DFT results

2H-AlN, hafnium atom occupying an aluminum lattice site adjacent to a titanium atom occupying an aluminum lattice site (HfAl–TiAl), charge 0, spin 1, about C1 symmetry, nucleus: N with 2 Al at 1.82 to 1.85 Å, 1 Hf at 2.02 Å and 1 Ti at 2.02 Å, 2.02 Å from the atom with the most spin by HSE06 → principal ¹⁴N hyperfine value (smallest in size) -0.49 MHz, principal ¹⁴N hyperfine value (middle in size) -1.97 MHz, principal ¹⁴N hyperfine value (largest in size) -4.09 MHz, core-polarization part of the isotropic ¹⁴N hyperfine coupling -0.45 MHz
BN in F-43m, Mg on B's site next to interstitial H, charge -1, spin 1/2, about C3v symmetry, nucleus: N with 4 B at 1.56 to 1.57 Å, 3.09 Å from the atom with the most spin by HSE06 (remark: this charge is never the stable one) → principal ¹⁴N hyperfine value (smallest in size) 5.29 MHz, principal ¹⁴N hyperfine value (middle in size) 5.29 MHz, principal ¹⁴N hyperfine value (largest in size) 5.82 MHz, core-polarization part of the isotropic ¹⁴N hyperfine coupling 0.11 MHz
wurtzite GaN in P63mc, no. 186, gold atom occupying a gallium lattice site (AuGa), charge 0, spin 1, about Cs symmetry, nucleus: N with 3 Ga at 1.88 to 1.93 Å and 1 Au at 2.12 Å, 2.12 Å from the atom with the most spin, mean of 2 alike by HSE06 (remark: the ground state is unsure) → principal ¹⁴N hyperfine value (smallest in size) -0.50 MHz, principal ¹⁴N hyperfine value (middle in size) 1.87 MHz, principal ¹⁴N hyperfine value (largest in size) 10.5 MHz, core-polarization part of the isotropic ¹⁴N hyperfine coupling -4.21 MHz
Si2N2O in Cmc21, B on Si's site next to P on Si's site, charge +1, spin 1/2, about C1 symmetry, nucleus: N with 1 B at 1.66 Å and 2 Si at 1.81 to 1.82 Å, with the most spin by HSE06 (remark: not fully relaxed) → principal ¹⁴N hyperfine value (smallest in size) -6.95 MHz, principal ¹⁴N hyperfine value (middle in size) -7.11 MHz, principal ¹⁴N hyperfine value (largest in size) 109 MHz, core-polarization part of the isotropic ¹⁴N hyperfine coupling -38.6 MHz